MgTiCuZn in F-43m (+1% biaxial strain in the (110) plane) was studied in DFT-PBEsol, where its DOS within ~0.2 eV of E$_{F}$ equals 0.537 states/eV per atom, its mean carrier speed at the Fermi energy equals 4.099 10⁵ m/s, its elastic strain energy equals 2.054 meV per atom and its mean in-plane stress σ$_{∥}$ (positive = tensile) equals 2.148 GPa.